First-principles data

We ran GGA-PBE on orthorhombic Ag3Cu3Sn2 (Amm2) (biaxially strained by +2% in the (010) plane) (remark: doubtful) and found that its strain energy per atom is 3.410 meV atom⁻¹.
We ran GGA-PBEsol on IrPtNi2Si4 (Pm) (+0.5% uniaxial strain along [001]) and found that its atomic volume is 13.3 Å³/atom.